Simulation summary

Ti4TaMo3Al2 [P4mm]; DFT (PBEsol); intrinsic resistivity at 300 K 38.2 μΩ cm
In5 P3 S3 [Pmm2]; DFT (PBEsol); bulk modulus 37 GPa
Ge1 Hf1 Ir1 Li1 [F4̄3m]; DFT-LDA; heat of formation -0.81 eV/atom
Cd1 Pb3 S5 Sn1 [R3m], +0.5% uniaxial strain along [0001]; DFT (PBEsol) (remark: without LO-TO splitting); highest phonon wavenumber at q = 0 (without LO–TO splitting) 241 cm⁻¹
ordered Al₀.₈Ga₀.₂N [Immm]; SevenNet-0 (machine-learned potential); heat of formation -1.05 eV/atom
ordered Mg₀.₅Cd₀.₅S₀.₅Te₀.₅ [P3m1]; DFT (PBEsol); calculated smallest direct gap 0.574 eV
C4 Cr2 Si1 Ti1 [P3m1]; r2SCAN meta-GGA; electronic DOS in a window of about ±0.2 eV centered on the Fermi energy 0.337 states/eV per atom
Li1 O1 [P6̄2m], +2% uniaxial strain along [1-100]; PET-OMAD-S (machine-learned potential); average lattice thermal conductivity at 300 K 5.574 W/(m K); lattice thermal conductivity perpendicular to the c axis at 300 K 4.479 W/(m K); c-axis κ_lat at 300 K 7.765 W/(m K); average κ_L at 300 K (isotopically pure) 5.592 W/(m K)